DFT results

Formula	System	Theory	Remark	Result
amorphous oxide with a metal composition of In:Ga:Zn = 1:1:4	O atom (bonded to 1 In, 1 Ga and 1 Zn; 3.60 Å from the defect) at an O vacancy (charge 0; the missing O was bonded to 1 Ga and 2 Zn; nearest metals Zn at 1.5 Å, Ga at 1.6 Å, Zn at 1.8 Å, Zn at 3.4 Å and In at 3.6 Å)	LAK on r²SCAN geometries	such values missed their lab check; a learned potential made the glass	¹⁷O C_Q 4.73 MHz
amorphous Ga-Zn mixed oxide with a molar Ga-to-Zn ratio of 5:1	O atom (bonded to 3 Ga; 3.00 Å from the defect) at an O vacancy holding one H (charge +1; as H on metal; the missing O was bonded to 3 Ga; nearest metals Ga at 2.0 Å, Ga at 2.4 Å, Ga at 2.5 Å, Ga at 3.1 Å and Zn at 3.5 Å)	HSE06 on r²SCAN geometries	such values missed their lab check; a learned potential made the glass	¹⁷O C_Q 6.05 MHz
amorphous-phase InGaZnO4	O atom (bonded to 4 In; 3.12 Å from the defect) at interstitial H (charge -1; as H on metal; nearest metals Ga at 1.8 Å, In at 2.0 Å, Ga at 2.9 Å, In at 2.9 Å and In at 3.0 Å)	HSE06 on r²SCAN geometries	such values missed their lab check; a learned potential made the glass; usually not the lowest form at this charge	¹⁷O C_Q -2.18 MHz
amorphous oxide with a metal composition of In:Ga:Zn = 1:3:2	O atom (bonded to 3 Ga at 1.86 to 2.05 Å), quenched sample no. 5, free of defects	HSE06 on r²SCAN geometries	such values missed their lab check; a learned potential made the glass; the sign means little, as η is near 1	¹⁷O C_Q 4.72 MHz
amorphous oxide with a metal composition of In:Ga:Zn = 5:1:6	O atom (bonded to 1 In and 3 Zn; 3.46 Å from the defect) at an O vacancy holding one H (charge -1; as H on metal; the missing O was bonded to 2 In and 2 Zn; nearest metals Zn at 1.8 Å, In at 2.0 Å, Zn at 2.3 Å, In at 2.7 Å and In at 3.7 Å)	HSE06 on r²SCAN geometries	such values missed their lab check; a learned potential made the glass; it may ionize in a larger cell; metals trap two of the electrons, and in HSE06 such forms are almost never as stable as charge +1	¹⁷O C_Q 3.21 MHz
amorphous In-Zn oxide (In:Zn = 2:1)	O atom (bonded to 1 In and 3 Zn at 1.93 to 2.22 Å), defect-free, quenched sample 1	r²SCAN with semicore states	such values missed their lab check; a learned potential made the glass	¹⁷O C_Q -2.46 MHz
amorphous In-Zn mixed oxide with a molar In-to-Zn ratio of 1:3	O atom (bonded to 1 In and 3 Zn at 1.91 to 2.11 Å), quenched sample no. 3, free of defects	r2SCAN	such values missed their lab check; a learned potential made the glass	¹⁷O C_Q 2.25 MHz; EFG tensor asymmetry 0.81
amorphous oxide with a metal composition of In:Ga:Zn = 2:1:2	O atom (bonded to 3 In and 1 Ga; 2.44 Å from the defect) at interstitial H (charge -1; as H on metal; nearest metals Zn at 1.7 Å, In at 1.8 Å, In at 2.4 Å, In at 3.1 Å and Zn at 3.6 Å)	HSE06 on r²SCAN geometries	such values missed their lab check; a learned potential made the glass; usually not the lowest form at this charge; the sign means little, as η is near 1	¹⁷O C_Q 3.56 MHz
amorphous-phase In2O3	O atom (bonded to 4 In at 2.05 to 2.35 Å), quenched sample no. 2, free of defects	r2SCAN	such values missed their lab check; a learned potential made the glass	¹⁷O C_Q -2.39 MHz; EFG tensor asymmetry 0.56
amorphous oxide with a metal composition of In:Ga:Zn = 3:2:1	O atom (neighbours Ga at 1.82 Å (which has 4 O), In at 2.11 Å (6 O), In at 2.21 Å (4 O); 2.77 Å from the defect) at interstitial H (charge -1; as H on metal; nearest metals In at 1.7 Å, Zn at 2.8 Å, In at 3.1 Å, Ga at 3.2 Å and Ga at 3.2 Å)	LAK on r²SCAN geometries	such values missed their lab check; a learned potential made the glass; usually not the lowest form at this charge; the sign means little, as η is near 1	¹⁷O C_Q -3.54 MHz; EFG tensor asymmetry 0.89
amorphous In-Ga-Zn oxide (In:Ga:Zn = 2:2:1)	O atom (bonded to 2 Ga and 1 Zn at 1.84 to 2.00 Å), defect-free, quenched sample 3	HSE06 on r²SCAN geometries	such values missed their lab check; a learned potential made the glass	¹⁷O C_Q 4.30 MHz
amorphous oxide with a metal composition of In:Ga:Zn = 2:3:1	O atom (bonded to 1 In and 2 Ga; 2.65 Å from the defect) at an O vacancy holding two H (charge 0; as two H on metals; the missing O was bonded to 1 In and 2 Ga; nearest metals Ga at 1.8 Å, In at 2.1 Å, Ga at 2.5 Å, Zn at 3.3 Å and Ga at 3.4 Å)	HSE06 on r²SCAN geometries	such values missed their lab check; a learned potential made the glass	¹⁷O C_Q 4.98 MHz
amorphous oxide with a metal composition of In:Ga:Zn = 2:1:3	O atom (bonded to 2 In, 1 Ga and 1 Zn; 3.31 Å from the defect) at an O vacancy holding one H (charge +1; as H on metal; the missing O was bonded to 2 In and 1 Zn; nearest metals Zn at 1.8 Å, In at 2.0 Å, In at 2.3 Å, In at 3.3 Å and Zn at 3.5 Å)	r2SCAN	such values missed their lab check; a learned potential made the glass	¹⁷O C_Q 3.70 MHz; EFG tensor asymmetry 0.77
amorphous Ga-Zn mixed oxide with a molar Ga-to-Zn ratio of 1:1	O atom (bonded to 2 Ga and 1 Zn; 3.51 Å from the defect) at interstitial H (charge -1; as H on metal; nearest metals Ga at 1.6 Å, Ga at 2.2 Å, Ga at 3.0 Å, Zn at 3.1 Å and Zn at 3.3 Å)	HSE06 on r²SCAN geometries	such values missed their lab check; a learned potential made the glass; usually not the lowest form at this charge	¹⁷O C_Q 5.05 MHz
amorphous oxide with a metal composition of In:Ga:Zn = 1:4:1	O atom (neighbours Ga at 1.82 Å (which has 4 O), Ga at 1.88 Å (4 O), Zn at 1.99 Å (4 O); H at 2.27 Å; 2.27 Å from the defect) at interstitial H (charge -1; as H on metal; nearest metals Ga at 1.6 Å, Ga at 1.7 Å, Ga at 2.9 Å, Ga at 3.1 Å and Ga at 3.2 Å)	LAK on r²SCAN geometries	such values missed their lab check; a learned potential made the glass; usually not the lowest form at this charge; the sign means little, as η is near 1	¹⁷O C_Q -4.97 MHz; EFG tensor asymmetry 0.97
amorphous In-Ga-Zn oxide (In:Ga:Zn = 4:2:3)	O atom (bonded to 1 In and 2 Ga; 2.80 Å from the defect) at interstitial H (charge -1; as H on metal; nearest metals In at 1.8 Å, Ga at 2.3 Å, Ga at 2.7 Å, Zn at 2.8 Å and Zn at 3.0 Å)	LAK on r²SCAN geometries	such values missed their lab check; a learned potential made the glass; usually not the lowest form at this charge	¹⁷O C_Q 4.36 MHz
amorphous-phase Ga2O3	O atom (bonded to 3 Ga at 1.87 to 1.97 Å) (the 3rd highest in coupling of 3 such), quenched sample no. 2, free of defects	HSE06 on r²SCAN geometries	such values missed their lab check; a learned potential made the glass	¹⁷O C_Q 3.42 MHz
amorphous In-Ga-Zn oxide (In:Ga:Zn = 1:3:6)	O atom (bonded to 1 Ga and 2 Zn; to 1 In, 1 Ga and 2 Zn without the defect; 2.58 Å from the defect) at interstitial H (charge -1; as H on metal; nearest metals Ga at 1.6 Å, Zn at 1.9 Å, Ga at 2.5 Å, Zn at 3.2 Å and Zn at 3.5 Å)	LAK on r²SCAN geometries	such values missed their lab check; a learned potential made the glass; usually not the lowest form at this charge	¹⁷O C_Q 3.37 MHz
amorphous oxide with a metal composition of In:Ga:Zn = 5:1:3	O atom (bonded to 3 In and 1 Zn; 2.97 Å from the defect) at interstitial H (charge +1; as a hydroxyl; nearest metals Zn at 2.4 Å, In at 2.6 Å, Ga at 2.6 Å, In at 2.8 Å and In at 3.1 Å)	HSE06 on r²SCAN geometries	such values missed their lab check; a learned potential made the glass	¹⁷O C_Q 2.41 MHz
amorphous In-Ga-Zn oxide (In:Ga:Zn = 4:1:1)	O atom (bonded to 3 In and 1 Zn; 2.82 Å from the defect) at an O vacancy holding one H (charge -1; as H on metal; the missing O was bonded to 1 In and 2 Ga; nearest metals Zn at 1.7 Å, In at 1.8 Å, In at 2.3 Å, In at 2.4 Å and Ga at 3.5 Å)	LAK on r²SCAN geometries	such values missed their lab check; a learned potential made the glass; metals trap two of the electrons, and in HSE06 such forms are almost never as stable as charge +1	¹⁷O C_Q 3.68 MHz
amorphous oxide with a metal composition of In:Ga:Zn = 10:1:1	O atom (bonded to 3 In and 1 Zn; 3.07 Å from the defect) at an O vacancy holding one H (charge +1; as H on metal; the missing O was bonded to 4 In; nearest metals In at 2.0 Å, In at 2.3 Å, In at 2.6 Å, In at 2.7 Å and Ga at 3.4 Å)	LAK on r²SCAN geometries	such values missed their lab check; a learned potential made the glass	¹⁷O C_Q 3.44 MHz
amorphous Ga-Zn mixed oxide with a molar Ga-to-Zn ratio of 2:1	O atom (bonded to 2 Ga and 1 Zn; 2.76 Å from the defect) at an O vacancy holding one H (charge +1; as H on metal; the missing O was bonded to 2 Ga and 2 Zn; nearest metals Ga at 1.8 Å, Zn at 2.1 Å, Ga at 2.4 Å, Zn at 2.6 Å and Ga at 3.4 Å)	HSE06 on r²SCAN geometries	such values missed their lab check; a learned potential made the glass	¹⁷O C_Q 5.52 MHz
amorphous In-Ga mixed oxide with a molar In-to-Ga ratio of 1:1	O atom (bonded to 2 In; 3.81 Å from the defect) at an O vacancy (charge 0; the missing O was bonded to 3 In; nearest metals In at 1.8 Å, In at 2.0 Å, In at 2.0 Å, Ga at 3.2 Å and In at 3.6 Å)	LAK on r²SCAN geometries	such values missed their lab check; a learned potential made the glass	¹⁷O C_Q 5.29 MHz
amorphous oxide with a metal composition of In:Ga:Zn = 1:2:1	O atom (bonded to 2 Ga and 1 Zn at 1.82 to 1.99 Å), quenched sample no. 4, free of defects	r²SCAN with semicore states	such values missed their lab check; a learned potential made the glass	¹⁷O C_Q 4.69 MHz